{"formula": "the gas-phase reaction PtF6 → PtF5 + F", "xc": "PBE0-D3(BJ)", "remark": "not checked against measurements; spin-orbit coupling is treated only roughly", "reaction enthalpy at 298 K [kJ/mol]": 210.2, "reaction entropy at 298 K and 1 bar [J/(mol K)]": 170}
{"formula": "gas-phase reaction Zr(OtBu)4 + NH3 → Zr(NH2)(OtBu)3 + tBuOH", "xc": "r2SCAN-D4//PBE0-D3(BJ)", "remark": "not checked against measurements", "reaction enthalpy at 298 K [kJ/mol]": 82.6}